First-principles data

Crystal & Case & Functional & Remark & Shortest bond from adsorbate Mo to surface Al [Å] & Shortest bond from adsorbate Cl to surface Ru [Å] & Largest change in Mo-Cl bond length on adsorption [Å] \\
\hline
MoCl$_{5}$/RuAl(110) adsorption system with a bare substrate & coverage 1.00 per nm², intact & r2SCAN+rVV10 & at best metastable, as a reacted form is lower in r2SCAN+rVV10 & 2.58 & 2.37 & 0.223 \\